Computed values

Compound & Method & Remark & Result \\
\hline
the gas-phase reaction AlH2(NiPr2) → AlH3 + iPrN=CMe2 & ωB97M-V//PBE0-D3(BJ) & not checked against measurements; the saddle lies below the separated products & one-step enthalpic barrier at 298 K 125.3 kJ mol⁻¹; one-step Gibbs energy of the transition state relative to the reactants at 298 K and 1 bar 127 kJ mol⁻¹; one-step Gibbs energy of the transition state relative to the reactants at 500 K and 1 bar 128 kJ mol⁻¹; one-step Gibbs energy of the transition state relative to the reactants at 700 K and 1 bar 128 kJ mol⁻¹ \\
gas-phase reaction Hf(OMe)4 + H2O → Hf(OH)(OMe)3 + MeOH & ωB97M-V//PBE0-D3(BJ) & not checked against measurements; the saddle lies below the separated products; the reactants first form a complex; the barrier from the reactants' complex may be much higher & apparent enthalpy barrier of the single step at 298 K, relative to infinitely separated reactants -9.0 kJ mol⁻¹; Gibbs free energy of activation at 298 K and 1 bar (one step, relative to separated reactants) 33 kJ mol⁻¹; Gibbs free energy of activation at 500 K and 1 bar (one step, relative to separated reactants) 60 kJ mol⁻¹; Gibbs free energy of activation at 700 K and 1 bar (one step, relative to separated reactants) 86 kJ mol⁻¹ \\
AlH(CH$_3$)$_2$ + HCOOH → Al(HCOO)(CH$_3$)$_2$ + H$_2$ (gas-phase protonolysis) & ωB97M-V//ωB97X-D3(BJ) & this method missed its lab check on activation energies; part of the path wasn't followed, so the barrier may be higher & activation enthalpy at 298 K relative to the separated reactants on the singlet surface -106.6 kJ mol⁻¹ \\
gas-phase reaction GaCl2(NHiPr) → GaHCl2 + HN=CMe2 & PBE0-D3(BJ) & not checked against measurements & one-step enthalpic barrier at 298 K 140.1 kJ mol⁻¹; single-step entropy of activation, ΔS‡, at 298 K and 1 bar -12 J/(mol K) \\